First-principles data

According to harmonic transition-state theory on rev-vdW-DF2, the reaction CH2C(C)CH* + O* → CH2C(C)C* + OH* on Ru(10-15) (remark: this method missed its lab check on barriers) has a log₁₀(k1/s⁻¹), forward step, per site with θ = 1 for each adsorbed reactant, T = 200 °C of -1.5, a log₁₀(k1/s⁻¹), forward step, per site with θ = 1 for each adsorbed reactant, T = 300 °C of 1.1, a log₁₀(k1/s⁻¹), forward step, per site with θ = 1 for each adsorbed reactant, T = 400 °C of 2.9 and a 300 °C reverse rate constant per site at unit coverages, log10(k/s⁻¹) of 2.8.

According to harmonic transition-state theory on rev-vdW-DF2, the reaction CH3CHC(C)O* + O* → CH2CHC(C)O* + OH* on the Mo(321) surface (remark: this method missed its lab check on barriers) has a log₁₀(k1/s⁻¹), forward step, per site with θ = 1 for each adsorbed reactant, T = 200 °C of -0.9, a log₁₀(k1/s⁻¹), forward step, per site with θ = 1 for each adsorbed reactant, T = 300 °C of 1.6, a log₁₀(k1/s⁻¹), forward step, per site with θ = 1 for each adsorbed reactant, T = 400 °C of 3.4 and a 300 °C reverse rate constant per site at unit coverages, log10(k/s⁻¹) of 1.7.